First-principles data

HISS gives Nb$_{3}$Mo$_{9}$S$_{6}$AsSe$_{17}$ (P31m, #157) a density of states within about 0.4 eV of the Fermi level of 0.252 states/eV per atom.

HSEsol predicts that the (110) surface of MnFe$_{3}$CoNi (P4mm, #99) (6.9 Å film) has a computed band gap of 0.00 eV.

rMS-RPBEl predicts that the (10-10) surface of YNi2In (P63/mmc) (11.3 Å film) has a computed band gap of 0.00 eV.

DFT-r2SCAN predicts that the (100) surface of Cs$_{2}$PtF$_{4}$Cl$_{2}$ (I4/mmm, #139) (10.4 Å film) has a computed smallest direct gap of 2.200 eV.